zircon-type LuVO4 (I41/amd), holes
functional: r2SCAN + spin-orbit coupling
remark: The holes are so heavy that they may hop rather than move in bands, which the calculation assumes
S at carrier concentration 1e+18 cm⁻³ and T = 900 K: 922 uV/K
S at carrier concentration 1e+19 cm⁻³ and T = 900 K: 724 uV/K
S at carrier concentration 1e+20 cm⁻³ and T = 900 K: 526 uV/K
S at carrier concentration 1e+21 cm⁻³ and T = 900 K: 328 uV/K

Tm(OH)2Cl (P21/m, #11), p-type conduction
functional: HSE06
S at carrier concentration 1e+18 cm⁻³ and T = 900 K: 759 uV/K
S at carrier concentration 1e+19 cm⁻³ and T = 900 K: 561 uV/K
S at carrier concentration 1e+20 cm⁻³ and T = 900 K: 365 uV/K
S at carrier concentration 1e+21 cm⁻³ and T = 900 K: 185 uV/K

SrCuSbTe3 (P21/m, #11), p-type conduction
functional: r2SCAN + spin-orbit coupling
remark: The undoped crystal's own electrons and holes change the coefficient by 10 μV/K or more up to 10¹⁹ per cm³ at 600 K and up to 10²⁰ at 900 K, and the second set's often at heavier doping and lower temperature too. Those values, of which some even have their sign reversed, hang on the gap, and on giving electrons and holes the same relaxation time. r2SCAN usually makes a gap too narrow. HSE06 gives these bands a gap of 0.89 eV
S at carrier concentration 1e+18 cm⁻³ and T = 900 K: -77 uV/K
S at carrier concentration 1e+19 cm⁻³ and T = 900 K: 71 uV/K
S at carrier concentration 1e+20 cm⁻³ and T = 900 K: 240 uV/K
S at carrier concentration 1e+21 cm⁻³ and T = 900 K: 45 uV/K

tetragonal MoSi2, p-type conduction
functional: r2SCAN + spin-orbit coupling
remark: The undoped crystal's own electrons and holes change the coefficient by 10 μV/K or more up to 10²¹ per cm³ at 300 K, up to 10²¹ at 600 K and up to 10²¹ at 900 K, and the second set's often at heavier doping and lower temperature too. Those values hang on the overlap, and on giving electrons and holes the same relaxation time. HSE06 gives these bands no gap
S at carrier concentration 1e+18 cm⁻³ and T = 900 K: 1 uV/K
S at carrier concentration 1e+19 cm⁻³ and T = 900 K: 1 uV/K
S at carrier concentration 1e+20 cm⁻³ and T = 900 K: 1 uV/K
S at carrier concentration 1e+21 cm⁻³ and T = 900 K: 10 uV/K

AgPtAsS2 (Cmc21, #36), p-type conduction
functional: r2SCAN + spin-orbit coupling
remark: The undoped crystal's own electrons and holes change the coefficient by 10 μV/K or more up to 10¹⁸ per cm³ at 300 K, up to 10¹⁹ at 600 K and up to 10²⁰ at 900 K, and the second set's often at heavier doping and lower temperature too. Those values, of which some even have their sign reversed, hang on the gap, and on giving electrons and holes the same relaxation time. r2SCAN usually makes a gap too narrow. HSE06 gives these bands a gap of 0.69 eV
S at carrier concentration 1e+18 cm⁻³ and T = 900 K: -94 uV/K
S at carrier concentration 1e+19 cm⁻³ and T = 900 K: -55 uV/K
S at carrier concentration 1e+20 cm⁻³ and T = 900 K: 157 uV/K
S at carrier concentration 1e+21 cm⁻³ and T = 900 K: 116 uV/K

ZnGa4As4S (R3m, #160), p-type conduction
functional: HSE06 + spin-orbit coupling
S at carrier concentration 1e+18 cm⁻³ and T = 900 K: 549 uV/K
S at carrier concentration 1e+19 cm⁻³ and T = 900 K: 354 uV/K
S at carrier concentration 1e+20 cm⁻³ and T = 900 K: 185 uV/K
S at carrier concentration 1e+21 cm⁻³ and T = 900 K: 77 uV/K

ordered ZnTe0.125Se0.875 (F-43m, #216), mobile electrons
functional: r2SCAN + spin-orbit coupling
S at carrier concentration 1e+18 cm⁻³ and T = 900 K: -379 uV/K
S at carrier concentration 1e+19 cm⁻³ and T = 900 K: -194 uV/K
S at carrier concentration 1e+20 cm⁻³ and T = 900 K: -67 uV/K

sulfoapatite Ba10(PO4)6S, mobile electrons
functional: r2SCAN + spin-orbit coupling
S at carrier concentration 1e+18 cm⁻³ and T = 900 K: -664 uV/K
S at carrier concentration 1e+19 cm⁻³ and T = 900 K: -465 uV/K
S at carrier concentration 1e+20 cm⁻³ and T = 900 K: -268 uV/K
S at carrier concentration 1e+21 cm⁻³ and T = 900 K: -61 uV/K

PtP2S6 (C2, #5), mobile electrons
functional: HSE06 + spin-orbit coupling
S at carrier concentration 1e+18 cm⁻³ and T = 900 K: -771 uV/K
S at carrier concentration 1e+19 cm⁻³ and T = 900 K: -573 uV/K
S at carrier concentration 1e+20 cm⁻³ and T = 900 K: -375 uV/K
S at carrier concentration 1e+21 cm⁻³ and T = 900 K: -181 uV/K

Sr3ZnO4 (Cmmm, #65), mobile electrons
functional: HSE06 + spin-orbit coupling
S at carrier concentration 1e+18 cm⁻³ and T = 900 K: -498 uV/K
S at carrier concentration 1e+19 cm⁻³ and T = 900 K: -303 uV/K
S at carrier concentration 1e+20 cm⁻³ and T = 900 K: -129 uV/K

LaZr2F11 (Ibam), holes
functional: HSE06 + spin-orbit coupling
remark: The holes are so heavy that they may hop rather than move in bands, which the calculation assumes
S at carrier concentration 1e+18 cm⁻³ and T = 900 K: 859 uV/K
S at carrier concentration 1e+19 cm⁻³ and T = 900 K: 660 uV/K
S at carrier concentration 1e+20 cm⁻³ and T = 900 K: 462 uV/K
S at carrier concentration 1e+21 cm⁻³ and T = 900 K: 266 uV/K

Ba2Cu2O3 (C2/m, #12), p-type conduction
functional: HSE06 + spin-orbit coupling
S at carrier concentration 1e+18 cm⁻³ and T = 900 K: 874 uV/K
S at carrier concentration 1e+19 cm⁻³ and T = 900 K: 676 uV/K
S at carrier concentration 1e+20 cm⁻³ and T = 900 K: 478 uV/K
S at carrier concentration 1e+21 cm⁻³ and T = 900 K: 279 uV/K

cubic perovskite CaTiO3, mobile electrons
functional: r2SCAN + spin-orbit coupling
S at carrier concentration 1e+18 cm⁻³ and T = 900 K: -750 uV/K
S at carrier concentration 1e+19 cm⁻³ and T = 900 K: -552 uV/K
S at carrier concentration 1e+20 cm⁻³ and T = 900 K: -355 uV/K
S at carrier concentration 1e+21 cm⁻³ and T = 900 K: -169 uV/K

La2O2Te (I4/mmm), electrons
functional: r2SCAN + spin-orbit coupling
S at carrier concentration 1e+18 cm⁻³ and T = 900 K: -823 uV/K
S at carrier concentration 1e+19 cm⁻³ and T = 900 K: -625 uV/K
S at carrier concentration 1e+20 cm⁻³ and T = 900 K: -426 uV/K
S at carrier concentration 1e+21 cm⁻³ and T = 900 K: -228 uV/K

ordered BaTe0.5Se1.5 (Immm, #71), mobile electrons
functional: r2SCAN + spin-orbit coupling
remark: The undoped crystal's own electrons and holes change the coefficient by 10 μV/K or more up to 10²¹ per cm³ at 300 K, up to 10²¹ at 600 K and up to 10²¹ at 900 K, and the second set's often at heavier doping and lower temperature too. Those values, of which some even have their sign reversed, hang on the overlap, and on giving electrons and holes the same relaxation time. r2SCAN can close a real gap. HSE06 gives these bands no gap
S at carrier concentration 1e+18 cm⁻³ and T = 900 K: -3 uV/K
S at carrier concentration 1e+19 cm⁻³ and T = 900 K: -3 uV/K
S at carrier concentration 1e+20 cm⁻³ and T = 900 K: -3 uV/K
S at carrier concentration 1e+21 cm⁻³ and T = 900 K: 1 uV/K

AlSiSe (R-3m, #166), p-type conduction
functional: r2SCAN + spin-orbit coupling
S at carrier concentration 1e+18 cm⁻³ and T = 900 K: 634 uV/K
S at carrier concentration 1e+19 cm⁻³ and T = 900 K: 437 uV/K
S at carrier concentration 1e+20 cm⁻³ and T = 900 K: 247 uV/K
S at carrier concentration 1e+21 cm⁻³ and T = 900 K: 96 uV/K

chalcopyrite CuInS2, mobile electrons
functional: r2SCAN + spin-orbit coupling
remark: The undoped crystal's own electrons and holes change the coefficient by 10 μV/K or more up to 10¹⁸ per cm³ at 600 K and up to 10¹⁹ at 900 K, and the second set's often at heavier doping and lower temperature too. Those values hang on the gap, and on giving electrons and holes the same relaxation time. r2SCAN usually makes a gap too narrow. HSE06 gives these bands a gap of 1.19 eV
S at carrier concentration 1e+18 cm⁻³ and T = 900 K: -146 uV/K
S at carrier concentration 1e+19 cm⁻³ and T = 900 K: -156 uV/K
S at carrier concentration 1e+20 cm⁻³ and T = 900 K: -74 uV/K

double perovskite Ca2InNbO6, mobile electrons
functional: HSE06 + spin-orbit coupling
S at carrier concentration 1e+18 cm⁻³ and T = 900 K: -713 uV/K
S at carrier concentration 1e+19 cm⁻³ and T = 900 K: -515 uV/K
S at carrier concentration 1e+20 cm⁻³ and T = 900 K: -321 uV/K
S at carrier concentration 1e+21 cm⁻³ and T = 900 K: -146 uV/K

Sr(AsF6)F (P-1), holes
functional: HSE06 + spin-orbit coupling
S at carrier concentration 1e+18 cm⁻³ and T = 900 K: 777 uV/K
S at carrier concentration 1e+19 cm⁻³ and T = 900 K: 578 uV/K
S at carrier concentration 1e+20 cm⁻³ and T = 900 K: 380 uV/K
S at carrier concentration 1e+21 cm⁻³ and T = 900 K: 183 uV/K

CuNb13O33 (C2/m), electrons
functional: HSE06 + spin-orbit coupling
S at carrier concentration 1e+18 cm⁻³ and T = 900 K: -611 uV/K
S at carrier concentration 1e+19 cm⁻³ and T = 900 K: -413 uV/K
S at carrier concentration 1e+20 cm⁻³ and T = 900 K: -217 uV/K
S at carrier concentration 1e+21 cm⁻³ and T = 900 K: -77 uV/K

ordered CdGeAs1.5P0.5 (C2, #5), p-type conduction
functional: r2SCAN + spin-orbit coupling
remark: The undoped crystal's own electrons and holes change the coefficient by 10 μV/K or more up to 10¹⁸ per cm³ at 600 K and up to 10¹⁹ at 900 K, and the second set's often at heavier doping and lower temperature too. Those values hang on the gap, and on giving electrons and holes the same relaxation time. r2SCAN usually makes a gap too narrow. HSE06 gives these bands a gap of 0.83 eV
S at carrier concentration 1e+18 cm⁻³ and T = 900 K: 19 uV/K
S at carrier concentration 1e+19 cm⁻³ and T = 900 K: 390 uV/K
S at carrier concentration 1e+20 cm⁻³ and T = 900 K: 241 uV/K
S at carrier concentration 1e+21 cm⁻³ and T = 900 K: 111 uV/K

LaAg3S3 (R-3, #148), mobile electrons
functional: r2SCAN + spin-orbit coupling
S at carrier concentration 1e+18 cm⁻³ and T = 900 K: -483 uV/K
S at carrier concentration 1e+19 cm⁻³ and T = 900 K: -288 uV/K
S at carrier concentration 1e+20 cm⁻³ and T = 900 K: -121 uV/K

BiSe2 (C2/m, #12), p-type conduction
functional: HSE06 + spin-orbit coupling
S at carrier concentration 1e+18 cm⁻³ and T = 900 K: -25 uV/K
S at carrier concentration 1e+19 cm⁻³ and T = 900 K: 311 uV/K
S at carrier concentration 1e+20 cm⁻³ and T = 900 K: 301 uV/K
S at carrier concentration 1e+21 cm⁻³ and T = 900 K: 128 uV/K

Cs2UO2Br4 (P21/c, #14), mobile electrons
functional: HSE06 + spin-orbit coupling
remark: The electrons are so heavy that they may hop rather than move in bands, which the calculation assumes
S at carrier concentration 1e+18 cm⁻³ and T = 900 K: -770 uV/K
S at carrier concentration 1e+19 cm⁻³ and T = 900 K: -572 uV/K
S at carrier concentration 1e+20 cm⁻³ and T = 900 K: -372 uV/K
S at carrier concentration 1e+21 cm⁻³ and T = 900 K: -165 uV/K